Calculations on C6H16I2N2Pd (C2/c, #15) (at 4 GPa) with HSE06 yield an electron effective mass of 1.02 m_0.
With MACE-MPA-0 (machine-learned potential), we obtain for Pt3Ge (I4/mcm) (at 3 GPa) a volume per atom of 15 Å³ per atom.